Computed values

r²SCAN-L run on cubic V3Co in Pm-3n, No. 223, Ge_{Co}, site fraction 1/8 finished: DOS within ~0.4 eV of E_F = 1.055 states/eV per atom
DFT-LDA run on tetragonal MgSc5Ir4 in P4/mmm, No. 123 (remark: doubtful: it includes the strain energy of another functional's geometry) finished: formation enthalpy = -0.87 eV atom⁻¹
HSE06 hybrid DFT run on monoclinic GaAl2Sb3 in P2, No. 3, Pb_{Ga}, site fraction 1/4 (remark: doubtful: it includes the strain energy of another functional's geometry) finished: substitutional energy = 1.37 eV
r2SCAN meta-GGA run on hexagonal HfTe in P-6m2, No. 187, (11-20) slab, t_film = 11.1 Å finished: DOS within ~0.2 eV of E_F = 0.357 states/eV per atom